First-principles data

Calculations on a surface Hf atom (bonded to 5 O, and to Cl of the adsorbate; 1.6 Å below the adsorbate-free surface's top heavy atom) beside intact adsorbed WCl6 on hydroxylated monoclinic HfO2(-111), with 2.3 terminal OH and 2.3 bridging OH per nm² (coverage 0.76 per nm²) with HSE06 ΔSCF on r²SCAN+rVV10 geometries (remark: its lab check passed, but had no case like this; its calibration, in a metal, may not carry over; at best metastable, as a reacted form is lower; a bond of the surface opens; less sure for a transition metal in a compound) yield a Hf 4f7/2 binding energy (referenced to the vacuum level of the adsorbate-free surface, calibrated to one measured line) of 21.51 eV.